{"formula": "gas-phase ligand exchange between Ti(C2H5)F3 and Zn(C2H5)2 to form Ti(C2H5)2F2 and Zn(C2H5)F", "xc": "collision-limit rate theory on CCSD(T)//ωB97X-D3(BJ)", "remark": "not checked against measurements; no saddle was found, and the real rate may be far lower", "upper limit to log₁₀ k at 100 °C (high-pressure limit, k in cm³ molecule⁻¹ s⁻¹)": -22.8, "upper limit to log₁₀ k at 200 °C (high-pressure limit, k in cm³ molecule⁻¹ s⁻¹)": -19.9, "upper limit to log₁₀ k at 300 °C (high-pressure limit, k in cm³ molecule⁻¹ s⁻¹)": -18.1, "upper limit to log₁₀ k at 400 °C (high-pressure limit, k in cm³ molecule⁻¹ s⁻¹)": -16.8}